- Ga2Al2S2Te3Se (P1): PBEsol+D3 formation energy referenced to the Cc phases of GaAlSSe2 and GaAlSTe2 9.998 meV per atom